Calculated properties

* ZrO₂ in the antipolar orthorhombic Pbca structure with a non-compensated O vacancy content of 3.12% (per O site), pseudomorphic to the polar phase's (001) plane biaxially strained by 0%, adopting its own minimum-energy orientation, Zr₃₂O₆₂ cell: r2SCAN+rVV10 mean Bader charge on Zr atoms 2.61 e, mean Bader charge on O atoms -1.35 e